First-principles data

r²SCAN+U gives MnCa4O5 (I4/m) a calculated band-gap energy of 3.46 eV.
DD-r²SCANH with spin-orbit coupling gives zinc-blende BeTe a calculated band-gap energy of 2.72 eV. In experiments on it, the band gap is 2.8 eV (zinc blende, 300 K, indirect, optical reflection).
hybrid DFT (HSE06) predicts that Bi4MgS7 (Cm) has a calculated band-gap energy of 1.79 eV.
rev-vdW-DF2 gives Nb5S2 (I4/mmm) a calculated band-gap energy of 0.00 eV.
DFT (r2SCAN) gives alpha-Mg2C3 a calculated band-gap energy of 1.98 eV.
hybrid DFT (HSE06) predicts that ZnCu2SiTeSe3 (Cm) has a calculated band-gap energy of 1.34 eV.
r²SCAN+rVV10 predicts that Al2SbAs (P-4m2) has a calculated band-gap energy of 1.03 eV.
hybrid DFT (HSE06) predicts that Cu2AgSbS4 (I-42m) has a calculated band-gap energy of 0.97 eV.